We ran HSE06 on O-vacancy defect near the interface of an amorphous Al2O3 film on amorphous InGaZn4O7 (6.4 Å into the amorphous InGaZn4O7 from interface 1) (remark: one site in one model; shallow levels aren't counted; a lower structure may be missing) and found that its q(E_F = E_VBM), a-InGaZn4O7 is 2 e and its stable defect charge for the Fermi level at the bottom of the conduction band of amorphous InGaZn4O7 is 0.00 e.